- NaLaI4 (P2/m): r²SCAN with spin–orbit coupling spin-orbit-induced spin splitting in the valence band 0.00 meV, linear spin-splitting coefficient for holes 0.00 eV Å, energy separation of the spin-split conduction bands 0.00 meV, k-linear conduction-band spin-splitting coefficient 0.00 eV Å
- YGa2Bi (P4/mmm): DFT (r2SCAN) zz component of the Y electric-field-gradient tensor in its principal axis system -2.87 ×10²¹ V/m², EFG asymmetry parameter η at the Y site 0.00, zz component of the Ga electric-field-gradient tensor in its principal axis system 7.05 ×10²¹ V/m², EFG asymmetry parameter η at the Ga site 0.82, Ga NQCC (absolute value) 29.2 MHz, highest zero-field quadrupole resonance frequency of the Ga nuclei 16.1 MHz